| crystal | symmetry | case | theory | result |
|---|---|---|---|---|
| trigonal C$_{2}$Nb$_{3}$P$_{2}$Sc | P3m1 | +1% axial strain along [1$\bar{1}$00] at fixed cross-section | HISS | DOS within ~0.2 eV of E$_{F}$ 0.176 states/eV per atom; energy relative to the unstrained structure 1.492 meV per atom; uniaxial tensile stress (negative in compression) 3.615 GPa |
| Mg3SnSe2Te2 | R3m | - | PET-MAD-S 1.6 (machine-learned potential) | B$_{0}$ 52 GPa |
| tetragonal Ge$_{7}$Si | P$\bar{4}$m2 | [100] axis strained uniaxially by +2% | DFT-PBEsol | energy relative to the unstrained structure 3.281 meV per atom; uniaxial tensile stress (negative in compression) 2.192 GPa |
| monoclinic NaSe$_{4}$Ti | P2$_{1}$/c | +2% (010) biaxial strain | DFT-PBEsol | frequency of the lowest Γ-point optical mode (negative values denote imaginary frequencies) 30.53 cm⁻¹ |